Calculated properties

Ti10Ge6C (P-31m); r2SCAN; real part of the dielectric constant at a wavelength of 633 nm 4.3; imaginary part of the dielectric constant at a wavelength of 633 nm 18
Y₃ZrAl₈ (R3m); r2SCAN; real part of the dielectric constant at a wavelength of 633 nm 5.4; imaginary part of the dielectric constant at a wavelength of 633 nm 36
V2PtC (P63/mmc); r2SCAN; real part of the dielectric constant at a wavelength of 633 nm -6.9; imaginary part of the dielectric constant at a wavelength of 633 nm 40
Ta₃MnB₇ (Cmcm); r2SCAN; real part of the dielectric constant at a wavelength of 633 nm -5.9; imaginary part of the dielectric constant at a wavelength of 633 nm 25
ZrMn4Si2 (P42/mnm); r2SCAN; real part of the dielectric constant at a wavelength of 633 nm 1.9; imaginary part of the dielectric constant at a wavelength of 633 nm 20
La₃Rh₂PdIn₃ (P-62m); r2SCAN; real part of the dielectric constant at a wavelength of 633 nm -0.50; imaginary part of the dielectric constant at a wavelength of 633 nm 20
Pd₆BeSb₂ (P-62m); r2SCAN; real part of the dielectric constant at a wavelength of 633 nm 0.07; imaginary part of the dielectric constant at a wavelength of 633 nm 17
rutile rhodium(IV) oxide; r2SCAN; real part of the dielectric constant at a wavelength of 633 nm 5.5; imaginary part of the dielectric constant at a wavelength of 633 nm 3.4
Ni₂Cu (P-3m1); r2SCAN; real part of the dielectric constant at a wavelength of 633 nm -13; imaginary part of the dielectric constant at a wavelength of 633 nm 19
Ca₂LaInTe₄ (P2/m); r2SCAN+rVV10; real part of the dielectric constant at a wavelength of 633 nm 11; imaginary part of the dielectric constant at a wavelength of 633 nm 3.0
Sr₂Rh₄Sn₃Sb (P-4m2); r2SCAN; real part of the dielectric constant at a wavelength of 633 nm -6.6; imaginary part of the dielectric constant at a wavelength of 633 nm 11
ordered Mg₀.₅Zn₀.₅Pt (I4/mmm); r2SCAN; real part of the dielectric constant at a wavelength of 633 nm -6.9; imaginary part of the dielectric constant at a wavelength of 633 nm 16